DFT results

## Sc3Ni2Al4 [P-6]
r²SCAN results
formation enthalpy: -0.63 eV atom⁻¹

## La5AgZn2 [Ibam]
r²SCAN results
formation enthalpy: -0.20 eV atom⁻¹

## AlTi$_3$Zr$_2$ [P-62c]
r²SCAN results
formation enthalpy: -0.18 eV atom⁻¹

## Rh2Al8Ge [C2/m]
r²SCAN results
formation enthalpy: -0.43 eV atom⁻¹

## Pt$_4$PdMnAs [P4/mmm]
r²SCAN results
formation enthalpy: -0.44 eV atom⁻¹

## GaIn$_{11}$Ba [C2/m]
r²SCAN results
formation enthalpy: -0.14 eV atom⁻¹

## Zn$_7$Ag$_5$Sr [Imm2]
r²SCAN results
formation enthalpy: -0.07 eV atom⁻¹

## Rh$_4$YBa [F-43m]
r²SCAN results
formation enthalpy: -0.40 eV atom⁻¹

## ZnAu$_4$Mg$_3$ [P4/mmm]
r²SCAN results
formation enthalpy: -0.52 eV atom⁻¹

## CoAg$_2$I$_4$ [I-42m]
r²SCAN+U+rVV10 results
formation enthalpy: -0.26 eV atom⁻¹

## Zr$_4$Ge$_3$Si [Pm]
r²SCAN results
formation enthalpy: -0.90 eV atom⁻¹

## Bi$_2$CuO$_7$S [C2/c]
r²SCAN+U results
formation enthalpy: -1.45 eV atom⁻¹

## CoCrB$_3$ [Cmcm]
r²SCAN results
formation enthalpy: -0.32 eV atom⁻¹

## Tl$_3$Rb$_3$GeO$_8$ [R-3m]
r²SCAN results
formation enthalpy: -1.24 eV atom⁻¹

## Al$_3$YSrO$_7$ [Cmm2]
r²SCAN results
formation enthalpy: -3.44 eV atom⁻¹

## AlLa$_6$Se$_5$ [C2/m]
r²SCAN+rVV10 results
formation enthalpy: -1.94 eV atom⁻¹

## Y$_6$C$_2$TeSe$_3$ [C2/m]
r²SCAN results
formation enthalpy: -1.51 eV atom⁻¹

## Mo$_6$W$_5$Sc [Immm]
r²SCAN results
formation enthalpy: 0.01 eV atom⁻¹

## Ti$_2$LaKO$_6$ [C2/c]
r²SCAN results
formation enthalpy: -3.25 eV atom⁻¹

## Pt$_9$V$_2$Nb [P4/mmm]
r²SCAN results
formation enthalpy: -0.57 eV atom⁻¹

## ZrSc$_3$Ag$_3$Se$_8$ [R-3m]
r²SCAN results
formation enthalpy: -1.31 eV atom⁻¹

## ZrHfBiO$_6$ [Cmm2]
r²SCAN results
formation enthalpy: -2.79 eV atom⁻¹

## C$_{12}$H$_8$Br$_2$GeN$_2$ [C2/c]
r²SCAN+rVV10 results
formation enthalpy: -0.07 eV atom⁻¹

## Ir$_8$LaSr$_3$ [R3m]
r²SCAN results
formation enthalpy: -0.45 eV atom⁻¹

## Al$_2$Ac [P6/mmm]
r²SCAN results
formation enthalpy: -0.47 eV atom⁻¹

## Al$_3$Rh$_4$Cr [Pmmm]
r²SCAN results
formation enthalpy: -0.91 eV atom⁻¹

## SnMnGeO$_5$ [C2/c]
r²SCAN+U results
formation enthalpy: -1.94 eV atom⁻¹

## Sn$_2$GeS$_4$ [Cm]
r²SCAN+rVV10 results
formation enthalpy: -0.39 eV atom⁻¹

## InNiKCl$_6$ [P312]
r²SCAN+U+rVV10 results
formation enthalpy: -1.47 eV atom⁻¹

## GaNiBa [C2/m]
r²SCAN+rVV10 results
formation enthalpy: -0.34 eV atom⁻¹

## PtPdCa$_3$ [P2$_1$/c]
r²SCAN results
formation enthalpy: -0.73 eV atom⁻¹

## Au$_2$CuRbS$_2$ [C2/m]
r²SCAN+rVV10 results
formation enthalpy: -0.52 eV atom⁻¹